formula, space group, theory, optical dielectric constant ε_∞ calculated with HSE06
RaZnCl2F2, No. 36, "HSE06, on the structure from r²SCAN", 2.83
TeSeO4, P21, "HSE06, on the structure from r²SCAN+rVV10", 4.53